DFT results

formula  space group  system  theory  remark  result
InGa2Sn  P4/nmm  -  PET-OMat-S (machine-learned potential)  -  volume per atom 23.9 Å³ per atom
Zr$_5$Sc$_3$Si  Fmm2  -  DFT-PBEsol  -  average DOS within approximately ±0.4 eV of the Fermi level 1.239 states/eV per atom; ΔE$_{mix}$ vs. I4/mmm Sc$_8$Si and I4/mmm Zr$_8$Si 3.345 meV atom⁻¹
(11$\bar{2}$0)-oriented Sc$_2$PBi surface  R$\bar{3}$m  7.6-Å-thick slab  DFT-r2SCAN  -  work function φ 4.14 eV
NaRhF6  Fm-3m  (001) surface, 12.5 Å film  r2SCAN+rVV10  doubtful: the run may have ended in a false, metastable or unconverged electronic or spin state  work function φ 7.94 eV